Computed values

1. MgZnO2 (Pmc21) with Sn on 12.5% of the Zn sites (2.6×10²¹ cm⁻³), ordered alloy, periodic array of neutral dopants, at the undoped r2SCAN lattice, no spin-orbit coupling: r2SCAN (remark: not checked against measurements; the host is distorted throughout the cell) mean energy of the Sn p level in the conduction band relative to the VBM 5.42 eV, bottom of the Sn p level in the conduction band (above the valence band edge) 4.77 eV, upper edge of the Sn p band in the conduction band, relative to the VBM 6.94 eV, filling of the conduction-band Sn p level 0.0 %, share on Sn of the Sn p level in the conduction band 31 %